DFT results

Crystal	Symmetry	Case	Functional	Result
Zn2PBr	P-6m2	-	DFT (LDA)	density of states within about 0.4 eV of the Fermi level 0.307 states/eV per atom
Al5GaPAs5	P3m1	(0001) biaxial strain, ε∥ = -2.25%, ε⊥ = 0	DFT (PBE)	density of states within about 0.4 eV of the Fermi level 0.269 states/eV per atom; energy relative to the unstrained cell 11.93 meV/atom; mean in-plane stress, positive in tension -4.736 GPa
Ge3Si5C4	Pm	+0.8% biaxial strain in the (100) plane	DFT (LDA)	density of states within about 0.4 eV of the Fermi level 0.171 states/eV per atom
Zn6AuNi5	Pmmm	+3% (100) biaxial strain	DFT (PBE)	density of states within about 0.4 eV of the Fermi level 0.421 states/eV per atom; energy relative to the unstrained cell 7.501 meV/atom; mean in-plane stress, positive in tension 2.329 GPa